Computed values

Ac2MgFeO6 (actinium magnesium iron oxide) (C2/m)
functional: r²SCAN+U
average Bader volume per Mg atom: 4.3 Å3
average Bader volume per Fe atom: 6.6 Å3
average Bader volume per Ac atom: 19.9 Å3
average Bader volume per O atom: 12.3 Å3

Sr2Rh3PtGe4 (P-4m2)
functional: r2SCAN
strontium 4d density of states at the Fermi energy per eV per strontium atom: 0.50
rhodium 4d density of states at the Fermi energy per eV per rhodium atom: 0.83
platinum 5d density of states at the Fermi energy per eV per platinum atom: 0.52
germanium 4s density of states at the Fermi energy per eV per germanium atom: 0.053
germanium 4p density of states at the Fermi energy per eV per germanium atom: 0.56

intermetallic NiPt7Cu4 (P-3m1)
functional: r2SCAN
Ni–Pt nearest-neighbor distance: 2.60 Å
Pt–Cu nearest-neighbor distance: 2.62 Å

FrVCl3 (P63/mmc)
functional: r²SCAN+U+rVV10
conduction-band effective mass parallel to the ab plane: 6.3 m0
electron effective mass along the c axis: 3.6 m0

AgBr5SbTl (C2/c)
functional: r²SCAN+rVV10
Ag–Br nearest-neighbor distance: 2.66 Å
Sb–Br nearest-neighbor distance: 2.78 Å
Tl–Br nearest-neighbor distance: 3.24 Å

ScZr2Ru5B2 (scandium zirconium ruthenium boride) (P4/mbm)
functional: r2SCAN
Ru–B nearest-neighbor distance: 2.20 Å
Sc–Ru nearest-neighbor distance: 2.69 Å
Zr–B nearest-neighbor distance: 2.69 Å

MnAl2Ge (Cmcm)
functional: r2SCAN
remark: metallic, and in good metals electrons carry most of the heat
K/G: 1.37
P-wave velocity V_P: 6.25 km/s
transverse elastic wave velocity v_t: 3.81 km/s
average speed of sound: 4.20 km/s
Debye temperature (Θ_D): 509 K
κ_min: 1.3 W/mK

Co3Pt2 (Fdd2)
functional: r2SCAN
average volume per atom: 13.0 Å^3/atom

SrCa2Ir (Pnma)
functional: r2SCAN
optical reflectivity R at 450 nm: 47 %
optical reflectivity R at 550 nm: 47 %
optical reflectivity R at 633 nm: 52 %
optical reflectivity R at 650 nm: 53 %

Ge2KN3 (Cmc21)
functional: r2SCAN
E_form: -0.27 eV atom⁻¹

Hf4AuAlC2 (hafnium gold aluminum carbide) (P-6m2)
functional: r2SCAN
number of electrons in occupied 5d states per Hf atom: 2.9
normalized first moment of the occupied Hf 5d projected density of states about E_F: -2.82 eV
number of electrons in occupied 5d states per Au atom: 9.5
normalized first moment of the occupied Au 5d projected density of states about E_F: -4.87 eV
number of electrons in occupied 3p states per Al atom: 2.3
normalized first moment of the occupied Al 3p projected density of states about E_F: -2.25 eV

K3NaFeCl6 (potassium sodium iron chloride) (C2/m)
functional: r²SCAN+U+rVV10
band gap pressure coefficient: -17.2 meV/GPa
theoretical slope of E_g versus the natural logarithm of volume: 0.30 eV
theoretical volume deformation potential of the minimum direct band gap: 0.27 eV
logarithmic derivative of the magnetic moment with respect to volume: 0.01
bulk modulus of elasticity: 17.4 GPa

intermetallic Ag2Au5Ga (Pbam)
functional: r2SCAN
avg. Im ε_inter for λ from 800 to 2500 nm: 45

BaSr3Sn4O12 (barium strontium tin oxide) (Pm)
functional: r2SCAN
bandgap calculated with spin–orbit coupling (SOC): 2.38 eV

S5Sb2Sr2 (P21/c)
functional: r²SCAN+rVV10
Sb–S nearest-neighbor distance: 2.42 Å
Sr–S nearest-neighbor distance: 2.93 Å

K3PbNp3S8 (R-3m)
functional: r²SCAN+rVV10
Np–S nearest-neighbor distance: 2.72 Å
Pb–S nearest-neighbor distance: 2.92 Å
K–S nearest-neighbor distance: 3.17 Å